crystal, case, method, remark, result
"wet HF + HCl etching of the Si–O bond in Si(OH)2–O of the cyclic strained-SiO2 model Si(OH)2O(SiH2O)2, aqueous", "3 additional explicit water molecules, 1 M preassociated etchant, associative pathway", ωB97M-V/SMD//B3LYP-D4, "this method missed its lab check; in ωB97M-V/SMD it lies below a neighboring minimum, so is no barrier from that side; the vibrations don't confirm a saddle", Gibbs free energy of the second transition state (H transfer) relative to the separated reactants at 25 °C 45.6 kJ mol⁻¹
Si-N cleavage reaction in the SiN_x wet etch by aqueous H3PO4 (model cluster SiF3-N(SiH3)2), "microsolvated by 2 extra waters, 1 mol/L etchant, associative route", ωB97M-V/C-PCM//B3LYP-D4, "this method missed its lab check; in ωB97M-V/SMD it lies below a neighboring minimum, so is no barrier from that side", Gibbs free energy of the second transition state (H transfer) relative to the separated reactants at 25 °C 24.2 kJ mol⁻¹
aqueous cleavage of the Si-O bond of Si(OH)3-OC(O)CH3 (a cluster model of deposited SiO2) by HF with H3O⁺, "3 additional explicit water molecules, 1 M preassociated etchant, associative pathway", PBE0-D3(BJ)/SMD//B3LYP-D4, "this method missed its lab check; in ωB97M-V/SMD it lies below a neighboring minimum, so is no barrier from that side", Gibbs free energy change ΔG on going from the separated reactants to the second TS (Si–O scission) at 25 °C 9.9 kJ mol⁻¹
hydrolysis of the Ga–P bond in the GaP cluster model Ga(OH)2(H2O)-PH2 by H2O in aqueous solution, "pure-water hydrolysis, 6 explicit water molecules added", ωB97M-V/SMD//B3LYP-D4, "this method missed its lab check; in ωB97M-V/SMD it lies below a neighboring minimum, so is no barrier from that side; includes the metal's uptake of water; the metal may hold too few waters", Gibbs free energy change ΔG on going from the separated reactants to the second TS (Ga–P scission) at 25 °C -4.9 kJ mol⁻¹
"aqueous HF etching of the Si–Si bond in SiH2(NH2)-SiH3, a cluster model of Si-rich nitride", "microsolvated by 3 extra waters, 1 mol/L etchant, associative route", PBE0-D3(BJ)/SMD//B3LYP-D4, "this method missed its lab check; in ωB97M-V/SMD it lies below a neighboring minimum, so is no barrier from that side; a structure keeps a stray imaginary mode", free energy of the second transition state (formation of the Si–O bond) relative to the isolated reactants at 25 °C 11.1 kJ mol⁻¹
aqueous cleavage of the Ge-O bond of Ge(GeH3)3-OGeH3 (a cluster model of germanium's native oxide) by HF with H3O⁺, "3 additional explicit water molecules, 1 M preassociated etchant, associative pathway", ωB97M-V/SMD//B3LYP-D4, "this method missed its lab check; no saddle was found, so a constrained structure stands in for it", Gibbs free energy change ΔG on going from the separated reactants to the second TS (Ge–O scission) at 25 °C -1.3 kJ mol⁻¹
aqueous cleavage of the Si-Si bond of SiH2-SiH2 in the ring SiH2(SiH2)5 (a cluster model of amorphous silicon) by F⁻, "microsolvated by 3 extra waters, 1 mol/L etchant, associative route", ωB97M-V/SMD//B3LYP-D4, "this method missed its lab check; no saddle was found, so a constrained structure stands in for it", "Gibbs free energy ΔG at 25 °C of the second transition state, in which the Si–Si bond breaks, referenced to infinitely separated reactants 86.4 kJ mol⁻¹; free-energy change at 25 °C on going from the isolated reactants to the third transition state (formation of the Si-O bond) 84.9 kJ mol⁻¹"
the aqueous cleavage of the Ta-O bond of TaO(OH)2-OTaO(OH)2 (a cluster model of Ta2O5) by two HF, "3 further explicit waters, etchant at 1 mol/L, its parts already together, a path on which the metal first binds the new group", ωB97M-V/SMD//B3LYP-D4, "this method missed its lab check; includes the metal's uptake of water; the metal may hold too few waters; forms with a further bridge, which can be much lower, were left out", "free energy of the Ta–F bond-forming/H-transfer transition state TS2 at 25 °C relative to the reactants at infinite separation -104.5 kJ mol⁻¹; ΔG(separated reactants → Int2) at 25 °C, with the bond still intact and a new ligand other than water on the metal -176.0 kJ mol⁻¹"
hydrolysis of the In–P bond in the InP cluster model In(OH)2(H2O)-PH2 by H2O in aqueous solution, "pure-water hydrolysis, 6 explicit water molecules added", r²SCAN-D4/SMD//B3LYP-D4, "this method missed its lab check; in ωB97M-V/SMD it lies below a neighboring minimum, so is no barrier from that side; includes the metal's uptake of water; the metal may hold too few waters", Gibbs free energy change ΔG on going from the separated reactants to the second TS (In–P scission) at 25 °C 7.1 kJ mol⁻¹
oxidation by aqueous HO2⁻ of the Si–H bond in silicon modeled as a SiH(SiH3)2–H cluster, "oxidation via a stepwise pathway, no additional explicit solvent water, etchant at 1 M", ωB97M-V/C-PCM//B3LYP-D4, "this method missed its lab check; probably too high, as this functional overestimates saddles with a long O-O bond; with so few waters the separated reactants lie too high, so the etchant seems too reactive", "G(TS2) − G(separated reactants) at 25 °C (TS2: H–O formation, Si–H and O–O cleavage) 30.8 kJ mol⁻¹"
aqueous cleavage of the Ti-O bond of Ti(OH)3-OTi(OH)3 (a cluster model of TiO2) by oxalic acid, "3 additional explicit water molecules, 1 M etchant, pathway in which the metal first binds the incoming group", r²SCAN-D4/SMD//B3LYP-D4, "this method missed its lab check; no saddle was found, so a constrained structure stands in for it; includes the metal's uptake of water; the metal may hold too few waters; forms with a further bridge, which can be much lower, were left out", free energy of the second transition state (formation of the Ti–O bond) relative to the isolated reactants at 25 °C -4.3 kJ mol⁻¹
the aqueous cleavage of the Si-N bond of Si(NH2)3-NH2 (a cluster model of silicon nitride) by water (helped by H3PO4), "3 further explicit waters, etchant at 1 mol/L, associative path", DLPNO-CCSD(T)/CBS//B3LYP-D4 plus ωB97M-V/SMD solvation, "this method missed its lab check; in ωB97M-V/SMD it lies below a neighboring minimum, so is no barrier from that side", "relative Gibbs energy of TS2 (2 H transfers, 25 °C, separated reactants = 0) -11.6 kJ mol⁻¹"
Si–N bond cleavage by aqueous H2F3⁻ in the silicon nitride cluster model SiH(OH)2-NHSiH3, "microsolvated by 3 extra waters, 1 mol/L etchant, associative route", ωB97M-V/C-PCM//B3LYP-D4, "this method missed its lab check; in ωB97M-V/SMD it lies below a neighboring minimum, so is no barrier from that side", Gibbs free energy change ΔG on going from the separated reactants to the second TS (Si–N scission) at 25 °C -4.9 kJ mol⁻¹